Simulation summary

PBE run on monoclinic ordered Ta0.125Nb0.875N (No. 10) finished: density of states within about 0.4 eV of the Fermi level = 0.432 states/eV per atom
PBE+D3(BJ) run on monoclinic SnGeS2Se2 (No. 6), uniaxial strain ∥ [001]: +2.4%, transverse dimensions constant finished: energy relative to the unstrained cell = 4.774 meV/atom, uniaxial stress, positive in tension = 2.767 GPa
PBE run on triclinic HfGeSi2N4O2 (No. 1), lattice fixed to that of TiGeSi2N4O2 (remark: doubtful) finished: mean electron effective mass = 1.05 electron masses
PBE+D3(BJ) run on tetragonal InCuF2Cl2 (No. 99) finished: volume = 17.0 Å³ per atom
PBE0@PBE run on rhombohedral Li2TaNbS6 (No. 146) finished: theoretical band gap = 2.36 eV
r²SCAN run on cubic lead zirconium oxide finished: bulk modulus = 172 GPa [experimental value: PbZrO3 (orthorhombic (I), Pbam): bulk modulus = 154 GPa (K0' fixed at 4, Birch-Murnaghan fit, X-ray diffraction)]
MACE-MPA-0 (machine-learned potential) run on trigonal CoPd (No. 156), uniaxial strain ∥ [1-100]: +1.5%, transverse dimensions constant finished: energy relative to the unstrained cell = 2.448 meV/atom, uniaxial stress, positive in tension = 3.812 GPa
GFN1-xTB (tight binding) run on rhombohedral ordered Ge0.2Si0.8 (No. 160), +1% (10-10) biaxial strain finished: mean electron effective mass = 0.36 electron masses
LDA run on orthorhombic ordered GeS0.25Se0.75 (No. 26), uniaxial strain ∥ [100]: -3%, transverse dimensions constant finished: mean electron effective mass = 0.21 electron masses
PBEsol run on Ge3Si3N8 (R3), +1.5% shear strain between [0001] and [11-20] finished: mean distance to the nearest neighbour = 1.765 Å, shortest distance from Si to its first shell of neighbours = 1.731 Å, longest distance from Si to its first shell of neighbours = 1.788 Å
PBE run on rhombohedral FeNi (No. 166) finished: density of states within about 0.2 eV of the Fermi level = 0.901 states/eV per atom, mean Fermi velocity = 3.508 10⁵ m/s, spin polarisation near the Fermi level = -45.38 %, largest spin moment on one atom = 2.423 μB [experimental value: Fe0.5Ni0.5 (alloy, Fm-3m): ordered moment = 2.6 μB (for Fe, neutron diffraction and magnetometry)]
PBE run on tetragonal Sr2ZrTiO6 (No. 99) finished: energy relative to the Pmm2 structure = 5.04 meV/atom